Computed values

Mg$_2$CdSTe$_2$ (space group C222)
functional: MN15-L
calculated band gap: 1.34 eV

Cd4S3Se (space group Pmm2)
functional: r²SCAN
volume: 26.2 Å³ per atom

InTlNa$_2$Br$_4$ (space group P2/m), -1.5% uniaxial deformation along [100]
functional: r²SCAN
lowest zone-centre optic mode frequency (negative when imaginary): 25.93 1/cm

ZrScPd4Zn6 (space group I4mm)
functional: AM05
remark: doubtful: it includes the strain energy of another functional's geometry
heat of formation: -0.45 eV per atom

cubic RuSe$_2$
functional: mBEEF
remark: doubtful: it includes the strain energy of another functional's geometry
heat of formation: -0.42 eV per atom
lab value: formation enthalpy = -161.5 kJ/mol (pyrite type, 298 K)

Li$_2$RbF$_3$ (space group I4/mmm)
functional: MS1
heat of formation: -2.86 eV per atom

ThZnLi$_2$Te$_4$ (space group P2/m)
functional: GGA-PBEsol
remark: doubtful
mean electronic dielectric constant ε$_∞$: 11.34
long-wavelength refractive index n$_∞$ averaged over polarisation directions: 3.367

Ag$_4$Hf$_4$ScY$_3$ (space group Cm)
functional: PET-MAD-S 1.6 (machine-learned potential)
heat of formation: -0.12 eV per atom

Li$_6$OTe$_2$ (space group P$\bar{3}$m1)
functional: GGA-PBEsol
c$_{13}$: 20.68 GPa
c$_{33}$: 52.68 GPa
c$_{44}$: 25.97 GPa
Poisson's ratio from the Hill-averaged bulk and shear moduli: 0.244
v$_L$ (polycrystal): 4.284 km/s
transverse acoustic velocity v$_T$ in polycrystalline form: 2.494 km/s

CuAg$_2$Pt$_3$ (space group P$\bar{3}$m1), -2% uniaxial deformation along [11$\bar{2}$0]
functional: EAM (force field)
lowest zone-centre optic mode frequency (negative when imaginary): 33.28 1/cm

InFeBr6 (space group P-1)
functional: GGA-PBEsol
remark: doubtful
electron effective mass: 1.53 m_0

Al$_2$Co$_3$W (space group P4/mmm)
functional: PET-OMat-S (machine-learned potential)
heat of formation: -0.39 eV per atom

ZrInAl2 (space group P4/mmm)
functional: HSE06
lowest zone-centre optic mode frequency (negative when imaginary): 126.8 1/cm

Cr$_2$PbO$_6$ (space group P$\bar{3}$1m)
functional: PBEsol+U+SOC
density of states N(E) averaged over approximately E$_F$ ± 0.2 eV: 0.481 states/eV per atom
largest local magnetic moment (spin contribution): 1.858 μ_B
largest orbital moment magnitude on any atom: 0.037 μ_B

W$_2$MoTa (space group Fm$\bar{3}$m)
functional: optB88-vdW
lowest zone-centre optic mode frequency (negative when imaginary): 161.8 1/cm

In$_6$CdZn$_2$Y$_3$ (space group C2/m)
functional: GGA-PBEsol
volume: 22.2 Å³ per atom